Simulation summary

HSE06 predicts that N-doped amorphous In-Zn-O (one N_O, In:Zn = 1:5) (at an O site originally bonded to Zn at 2.08 Å, Zn at 2.08 Å, In at 2.20 Å, In at 2.31 Å) (remark: a learned potential made the glass; not checked against measurements, and a related check on crystals missed; one site in one model) has a transition level above valence band (+1/-1) of 1.37 eV.
r²SCAN gives an In atom (bonded to 5 O; 2.93 Å from the defect) at interstitial H (charge -1; as H on metal; nearest metals In at 1.8 Å, Zn at 1.8 Å, Ga at 2.8 Å, In at 2.9 Å and Zn at 3.0 Å) in amorphous mixed oxide of indium, gallium and zinc in the atomic proportions 4:2:3 (remark: not checked against measurements; a learned potential made the glass; usually not the lowest form at this charge; without the cell's charged background, about 0.2 eV higher per unit of positive charge; with the core hole its sign may differ) an initial-state In 1s binding-energy shift (relative to its element's mean in the defect-free film) of 0.36 eV and an initial-state In 1s binding-energy shift (relative to the same atom without the defect) of -0.04 eV.
HSE06 ΔSCF on r2SCAN+rVV10 geometries gives a C atom (in a molecule with no bond to the surface; bonded to 3 H and C; C-C 1.51 Å; one of 3 alike) of intact adsorbed Hf(NEtMe)4 on hydroxylated α-cristobalite SiO2(101) (single silanols, 4.9 OH/nm²) (coverage 0.61 per nm²) (remark: its lab check passed, but had no case like this; at best metastable, as a reacted form is lower) a core-level C 1s binding energy (from the vacuum level of the adsorbate-free surface, calibrated to one measured line) of 289.89 eV.
HSE06 ΔSCF gives an N atom (bonded to 4 Ga at 1.92 to 1.99 Å; 2.4 Å from the defect's centre; 6.0 Å into the GaN from the interface at the N face (000-1) of GaN) at interstitial H (charge -1; 4.6 Å into the GaN from the interface at the N face (000-1) of GaN) in a stack of slab of GaN with SiO2-covered polar faces (remark: atoms' shifts narrowly missed their lab check; one small model of the interface) a core-level N 1s binding-energy shift (relative to the same atom without the defect) of -0.55 eV.